compound; space group; method; calculated band-gap energy [eV]
Ca2As2O5; Pnma; HSE06; 3.91
LiTlMg2Zn4S8; Pmn21; r2SCAN+rVV10; 1.98